Computed values

rhombohedral Mg4SSe3 [R3m], neutral vacant S site, 32-atom host supercell, chemical potentials taken from the elemental phases by MACE-MPA-0 (machine-learned potential) → energy of formation 4.64 eV
hexagonal WMoS4 [P-6m2], neutral vacant W site, +2% biaxial (0001) strain, 24-atom supercell, elemental reference states by PBE+D3(BJ) → energy of formation 6.33 eV
half-Heusler LiMgBi [F-43m], neutral Li-on-Mg antisite, 24-atom cell, from the pure elements by MACE-MPA-0 (machine-learned potential) → energy of formation -0.35 eV
NaCl-type BaS, neutral Li interstitial, in the barium-rich limit, using a cell of 32 atoms by PET-OMat-S (machine-learned potential) → energy of formation 0.27 eV
SiGe [P1], neutral Si-on-Ge antisite (site 1 of 5), 30-atom cell, Si-rich by DFT (PBE) (remark: doubtful: it includes the strain energy of another functional's geometry) → energy of formation 0.00 eV
tetragonal NaAgTe [P4/nmm], neutral Te self-interstitial, 24-atom host supercell, chemical potentials taken from the elemental phases by PBEsol+D3(BJ) (remark: doubtful: it includes the strain energy of another functional's geometry) → energy of formation 0.77 eV
SnSe2, neutral Sn-on-Se antisite in a sheet, +0.5% in-plane biaxial strain, 36-atom supercell, Se-rich conditions by PBE+D3(BJ) (remark: doubtful: it includes the strain energy of another functional's geometry) → energy of formation 1.76 eV
SiC [P63/mmc], neutral C vacancy, 48-atom cell, Si-rich by optB88-vdW (remark: doubtful: it includes the strain energy of another functional's geometry) → energy of formation 1.86 eV
tetragonal Cu2TlTe2 [I4/mmm], neutral vacant Cu site, 25-atom host supercell, chemical potentials taken from the elemental phases by DFT (PBEsol) → energy of formation 0.45 eV
As4P3Br3, neutral As vacancy (next to 4 P) in a sheet, 30-atom cell, from the pure elements by DFT (PBE) (remark: doubtful) → energy of formation 0.82 eV
monoclinic ZrAl3 [C2/m], neutral vacant Al site (site 2 of 3), in the aluminum-rich limit, using a cell of 32 atoms by DFT-LDA (remark: doubtful: it includes the strain energy of another functional's geometry) → energy of formation 2.48 eV
Sn2Si3Ge5 [Cm], neutral Ge-on-Si antisite (site 1 of 2), 30-atom cell, from the pure elements by DFT (PBEsol) → energy of formation -0.08 eV